First-principles data

When Y2O2Te (space group Fddd, #70) is calculated with r²SCAN, the volume is 19 Å³/atom.